Calculated properties

Q: What does HSE12 give for ScIn3O6 (P-6m2, #187)?
A: The calculated band gap is 3.3 eV.

Task: estimate the r2SCAN result for Sn6SiO8 (F-43m, #216).
Answer: calculated band gap 1.6 eV

Task: estimate the LDA+SOC result for Rh7Pt (Fm-3m, #225).
Answer: calculated band gap 0.0 eV

Q: What does BLYP give for BaZrCu (P4/nmm)?
A: The calculated band gap is 0.0 eV.

Task: estimate the WC result for Hg4SSe3 (P-4m2).
Answer: calculated band gap 0.0 eV

Q: What does r²SCAN+rVV10 give for LiFeTi2O6 (R3, #146) (remark: not the ground state)?
A: The calculated band gap is 1.8 eV.

Task: estimate the GW (G0W0 from HSE06) result for AlPS2TeSe (P1, #1) (m/n superlattice, m = 2, n = 2).
Answer: calculated band gap 2.5 eV

Q: What does PBEsol+SOC give for TaV3In2C2 (P3m1, #156)?
A: The calculated band gap is 0.0 eV.

Q: What does LAK give for Ag2HgPbS2TeSe (P1, #1)?
A: The calculated band gap is 0.0 eV.

Q: What does PBEsol give for Al5P4Sb (Cm, #8)?
A: The calculated band gap is 0.6 eV.

Task: estimate the revTPSS result for ZnHfN2 (R-3m).
Answer: calculated band gap 1.5 eV

Q: What does HSE06 give for In3GaAl2N6 (P3m1, #156) (under biaxial strain of +2.4% in the (0001) plane)?
A: The calculated band gap is 1.7 eV.

Task: estimate the evGW0@r²SCAN result for CdInAlSe3Te (P1, #1).
Answer: calculated band gap 2.5 eV

Q: What does HSE06 give for PbSi2Ge3 (Imm2, #44) (remark: doubtful)?
A: The calculated band gap is 0.3 eV.

Task: estimate the LDA (VWN) result for cubic perovskite BaMoO3 (Pm-3m).
Answer: calculated band gap 0.0 eV

Task: estimate the DD-r²SCANH result for Sn3Pt2S8Se2 (P3m1, #156) (-1.5% strain along [11-20], no Poisson relaxation).
Answer: calculated band gap 1.2 eV